Calculated properties

Calculations on Au on Ce's site in ceria (CeO2) (space group Fm-3m) with DD-RSH-CAM (remark: a lower state may be missing) yield a q_min (lowest stable charge state) of -3 e. With optB86b-vdW on r2SCAN geometries, we obtain for antimony diffusion via vacancies in orthorhombic Mo2C (space group Pbcn) (substituting for Mo, with an Mo vacancy partner, cell setting a < c < b) (remark: the same calculation in r2SCAN missed its lab check) an activation energy for diffusion with a frozen-in vacancy concentration of 2.04 eV. Calculations on substitutional N on the As site at the As-core 30° Shockley partial in cubic GaAs (space group F-43m) (Burgers vector 1/6⟨112⟩, line along ⟨110⟩, glide plane (111), core structure: glide set, with its core atoms paired along the line, one defect per 16.0 Å of line) with r²SCAN (remark: not checked against measurements; includes the potential of a charged line, which depends on the cell) yield a charge transition level ε(0/-2) at the dislocation core, relative to the bulk VBM of 0.41 eV. With B3LYP-D4/C-PCM, we obtain for the seventh transition state in the aqueous cleavage of the Si-O bond of Si(NH2)2(OH)-OSiH3 (a cluster model of silicon oxynitride) by HF with HCl (3 further explicit waters, etchant at 1 mol/L, its parts already together, associative path; at this point: Si-O breaks) a d(Si–O) for the bond to the leaving group of 2.349 angstrom and a modulus of the imaginary frequency ωi of 70 cm^-1. With PBEsol on HSE06 geometries, we obtain for Al on Si's site next to Ti on Si's site in beta-Si3N4 (space group P63/m) (charge 0, spin 1/2, about C1 symmetry, nucleus: Si with 4 N at 1.72 to 1.77 Å, 1.77 Å from the atom with the most spin, the higher in isotropic coupling's size of 2 such) a site spin magnetisation (Voronoi-cell integration) of 0.001 electrons. With PBEsol on r2SCAN geometries, we obtain for Ta on W's site in amorphous Ru46W28N26 (mean over sites) (remark: not checked against measurements; a learned potential made the glass; only 2 sites gave a value) a substitutional formation energy referenced to bulk Ta and bulk W of -1.23 eV. Calculations on one Nb atom on free-standing monolayer 1H-MoTe2 with one Te vacancy in the upper face (where it lands from above) with r2SCAN+rVV10 yield a q_Bader(Nb) of 0.74 e, a site-projected moment of Nb (Hirshfeld scheme) of 0.16 μ_B, a M_tot of 1 μ_B and a shortest Nb–Mo interatomic distance of 2.55 angstrom. Calculations on F diffusion along the coincidence interface of Cu(111) with bcc Ta(110) (14:10 coincidence cell, rotation angle 10.2°, Ta strained by 3.1% and -2.7%) with PBEsol (remark: the same calculation in r2SCAN missed its lab check; an idealized interface) yield an activation energy for diffusion along [-101] (including any defect formation energy) of 1.39 eV, an activation energy for diffusion along [1-21] (including any defect formation energy) of 1.39 eV, an activation energy difference relative to bulk diffusion, along the easiest direction of 0.18 eV and an effective boundary activation energy with segregation, Qgb + E_seg, minus the bulk activation energy (lowest-Q direction) of -1.50 eV. Calculations on tellurium on the selenium site in zinc-blende ZnSe with DD-RSH-CAM yield an only stable charge state of 0.00 e. Calculations on a gain peak (mostly the umbrella of CH3 bonded to C) in the infrared difference spectrum (after less before, reacting groups only, field normal to the surface, 20 cm-1 line width) of the step AlMe2(OiPr) → AlMe(OiPr)* + Me* on uncovered (0001) face of ruthenium (lateral cell size 1.0 nm²) with r2SCAN+rVV10 (remark: such values missed their lab check in r2SCAN+rVV10; the product may have lower forms) yield a harmonic frequency of 1391 cm^-1. With r2SCAN+rVV10, we obtain for a gain peak (mostly the antisymmetric Si-H stretch of SiH2 bonded to two O) in the infrared difference spectrum (after less before, reacting groups only, field normal to the surface, 20 cm-1 line width) of the step O-SiH3* + H2O → O-SiH2(OH)* + H2 (earlier: SiH3(NiPr2) binds at O-H and loses NiPr2 as HNiPr2) on amorphous InGaZnO4 with a surface OH density of 6.9 nm⁻² (lateral cell size 1.2 nm²) (remark: not checked against measurements; one small patch, and a learned potential made the glass; the product may have lower forms) an IR intensity gain per cell, expressed as a single line of equal peak height of 67 km/mol. Calculations on polar orthorhombic (Pca21) ZrO2 with Y on 6.25% of the cation sites and V on 6.25% of the cation sites (stress-free, one quasi-random Zr28Y2V2O64 cell, single domain, axis 1 the long one and 3 along the polarization as counted from fluorite) with LDA (remark: not checked against measurements; functionals disagree widely) yield a piezoelectric coefficient e33 of -1.87 C/m2. Calculations on a free-standing (111) slab of polar orthorhombic (Pca21) Hf0.5Zr0.5O2 with 6 cation layers (polarization along c, alternating Hf and Zr planes, 1×2 surface cell, 2 × (OH⁻ on +P, H⁺ on −P), 2 La on Hf sites and 1 O vacancy per 91 Å² cell, dopants mid-film) with one-shot HSE06 on r2SCAN+rVV10 orbitals and geometries (remark: not checked against measurements) yield a solution energy (hexagonal La2O3 consumed, monoclinic HfO2 formed) of 0.716 eV per La. Calculations on a BaTiO3-based perovskite alloy with 4 La on the Ba sublattice and 4 Al on the Ti sublattice per 8 formula units (disorder modeled by one SQS, zero external stress, Cc space group, a ≤ b ≤ c in pseudocubic notation) with LDA (remark: not checked against measurements; includes local shifts around the defects) yield a site-averaged Ti polar displacement δa of 0.001 angstrom, a mean Ti polar displacement along the b axis of 0.001 angstrom, an avg. Ti polar shift ∥ c of 0.005 angstrom and a point-charge polarization with formal ionic charges of 1.0 μC cm⁻². Calculations on a pair made of hafnium on the silicon site and tin on the silicon site in alpha-quartz SiO2 (space group P3221) (-1 charge state, S = 1/2, symmetry close to C1) with PBEsol on HSE06 geometries (remark: a lower, rearranged state exists) yield a summed spin population Σρ(Hf) of 0.00 electrons, a summed spin population Σρ(O) of 0.56 electrons, a summed spin population Σρ(Si) of 0.02 electrons and a summed spin population Σρ(Sn) of 0.42 electrons. With RPBE//rev-vdW-DF2, we obtain for *N2O → *N2 + *O on Rh(111) predosed with oxygen to 9.9 atoms nm⁻² (simulation cell of 1.01 nm² in the surface plane) (remark: the barrier may be far too high, as the path may not begin at the reactant's lowest pose; the layer rearranges into a higher form than its reference, and a lower one may exist; the search may have missed a lower arrangement of the layer; it binds differently on the clean surface) a difference in gas-referenced transition-state energy between the covered and clean surfaces (covered − clean) of 1.38 eV. Calculations on the reaction H2S(g) → S(surface) + H2(g) on clean W(110) surface after uptake of 10.6 S atoms/nm² (lateral cell area of 0.85 nm²) with rev-vdW-DF2//r2SCAN+rVV10 (remark: r2SCAN+rVV10 missed its lab check) yield an average reaction energy from zero to this coverage of -2.41 eV. With r²SCAN, we obtain for hexagonal Ti5Si3 (space group P63/mcm) (Mn5Si3 structure, under uniaxial tensile stress along [0001]) (remark: run without spin, though a magnetic state lies lower at the highest stress) a ΔV/V0 at 1% tensile strain of 0.7 %, a ΔV/V0 at 2.5% tensile strain of 1.9 %, a ΔV/V0 at 5% tensile strain of 3.8 % and a ΔV/V0 at 7.5% tensile strain of 5.6 %. Calculations on an O atom (bonded to 1 In and 2 Ga; 3.53 Å from the defect) at an O vacancy holding one H (charge -1; as H on metal; the missing O was bonded to 2 In, 1 Ga and 1 Zn; nearest metals In at 2.1 Å, Zn at 2.1 Å, Ga at 2.3 Å, In at 2.9 Å and Ga at 3.4 Å) in amorphous In-Ga-Zn-O (In:Ga:Zn = 2:3:1) with r²SCAN (remark: not checked against measurements; a learned potential made the glass; it may ionize in a larger cell; metals trap two of the electrons, and in HSE06 such forms are almost never as stable as charge +1; without the cell's charged background, about 0.2 eV higher per unit of positive charge; with the core hole its sign may differ) yield an initial-state O 1s core-level shift (CLS) from the mean O binding energy in the defect-free film of -0.35 eV and an initial-state O 1s core-level shift (CLS) from the same atom's binding energy in the pristine structure of -0.02 eV. Calculations on a pair made of calcium on the hafnium site and an oxygen vacancy in monoclinic HfO2 (charge +1, spin 1/2, on the O site with 3 Hf at a mean 2.08 Å, about C1 symmetry, nucleus: Ca with 6 O at 2.20 to 2.32 Å, part of the defect, 2.26 Å from the atom with the most spin) with DD-PBE0 on HSE06 geometries (remark: this charge is never the stable one) yield a CQ(⁴³Ca) of -6.34 MHz and a site spin magnetisation (Voronoi-cell integration) of -0.001 electrons. With PBE0-D3(BJ) on r2SCAN+rVV10 geometries, we obtain for the reaction Se-Se + H2 → Se-H + H-Se of one molecule with one Se-Se bond in a-GeSe2 (for the bond with the lowest-energy transition state found) (remark: barely checked against measurements; a learned potential made the glass; probably about 0.2 eV too low, to judge by coupled cluster on molecules; a higher saddle may lie on the way) a reaction barrier measured from the molecule's most stable state beside the bond of 1.26 eV. With HSE06, we obtain for interstitial H near the interface of pseudomorphic Si on Si0.75Ge0.25(001) (d = 4.1 Å from interface 1 into Si0.75Ge0.25, q = +1: 2 Si neighbours, q = -1: 1 Si neighbours) (remark: one site in one model) a total spin magnetisation in charge state 0 of 1 μ_B, a closest-neighbor bond length of the H atom, to Si, charge state 0 of 1.636 angstrom, an IAO atomic charge of H for the defect in charge state 0 of -0.11 e and a maximum Hirshfeld spin moment on a single atom (Si), charge state 0 of 0.19 μ_B. With PBE0-D3(BJ) on r2SCAN+rVV10 geometries, we obtain for the reaction Si-H + H2 → Si-H + H2 of one molecule with one Si-H bond in SiN:H (Si-rich, amorphous, H content 13 at.%, model Si52N56H16) (one site selected for low final-state energy, d(Si–H) = 1.48 Å, attacked Si with 2 H and 2 N neighbors, leaving H with 1 Si) (remark: the same calculation in r2SCAN+rVV10 missed its lab check on reaction energies; the glass is a bond-switching model; an exchange, so it measures only a rearrangement of the glass) a ΔE_rxn (vs. free molecule + empty glass, by-product removed to the gas phase, negative = favourable) of 0.00 eV. With B3LYP-D4/C-PCM, we obtain for the second intermediate in the aqueous oxidation of the Ge-Si bond of GeH(SiH3)(OH)-SiH3 (a cluster model of SiGe) by H2O2 with HCl (3 further explicit waters, etchant at 1 mol/L, its parts already together, multistep oxidation; at this point: with the bond broken and nothing in its place) a d(Ge–Si) for the bond to the leaving group of 4.953 angstrom.